First-principles data

With PBEsol, we obtain for Ag₅CuSn₂ (space group Pm, No. 6) a formation energy of -0.02 eV/atom. With TPSS, we obtain for WNb₂SnS₈ (space group C2/m, No. 12) (remark: doubtful: it includes the strain energy of another functional's geometry) a formation energy of -0.69 eV/atom. Calculations on Y₂Cr₁₇C₃ (space group R3̄m, No. 166) with PBE yield a formation energy of 0.01 eV/atom. Calculations on MgCd₂Zn₃O₆ (space group R3, No. 146) with PBE yield a formation energy of -1.47 eV/atom. Calculations on Sn₂LaNbO₆ (space group C2/m, No. 12) with MACE-MPA-0 (machine-learned potential) yield a formation energy of -2.34 eV/atom. Calculations on Mn₄N (tetramanganese nitride) (space group Pm3̄m, No. 221) with SevenNet-l3i5 (machine-learned potential) yield a formation energy of -0.18 eV/atom. In experiments on it, the formation enthalpy is -30 kcal/mol (ε). With PBE+D3, we obtain for Cd5Zn3S7Se (space group R3m) a formation energy of -0.78 eV/atom. With PBEsol, we obtain for HgZnSSe (space group P3m1, No. 156) a formation energy of -0.40 eV/atom. With WC, we obtain for antiferrodistortive STO (remark: doubtful: it includes the strain energy of another functional's geometry) a formation energy of -3.26 eV/atom. In the lab, SrTiO3 (cubic, Pm-3m) shows a formation enthalpy of -1670.7 kJ/mol (298 K). Calculations on HS (space group P6₃mc, No. 186) with rev-vdW-DF2 yield a formation energy of 0.23 eV/atom. With r2SCAN, we obtain for YLuO3 (space group P3m1) (remark: doubtful: it includes the strain energy of another functional's geometry) a formation energy of -3.80 eV/atom. With PBEsol, we obtain for Sn₃SSe₂ (space group P3̄m1, No. 164) a formation energy of -0.45 eV/atom.